Computed values

1. gaseous P(NMe2)2, name: bis(dimethylamido)phosphorus: binary-encounter-Bethe (BEB) theory on Hartree-Fock orbitals with an ωB97M-V threshold (remark: not checked against measurements) peak value of the total electron ionisation cross-section Q_ion 19.0 Å², E(σ_max) for electron-impact ionization 73 eV
2. gaseous PF3, name: phosphorus trifluoride: binary-encounter-Bethe (BEB) theory on Hartree-Fock orbitals with an ωB97M-V threshold (remark: not checked against measurements) peak value of the total electron ionisation cross-section Q_ion 5.19 Å², E(σ_max) for electron-impact ionization 113 eV
3. gaseous MnMe2, name: dimethylmanganese: binary-encounter-Bethe (BEB) theory on Hartree-Fock orbitals with an ωB97M-V threshold (remark: not checked against measurements; its ionization threshold is unsure; Hartree-Fock's electronic state may differ from DFT's) peak value of the total electron ionisation cross-section Q_ion 9.81 Å², E(σ_max) for electron-impact ionization 72 eV
4. gaseous Si(OH)(OtBu), name: (tert-butoxo)(hydroxo)silicon: binary-encounter-Bethe (BEB) theory on Hartree-Fock orbitals with an ωB97M-V threshold (remark: not checked against measurements) peak value of the total electron ionisation cross-section Q_ion 16.3 Å², E(σ_max) for electron-impact ionization 78 eV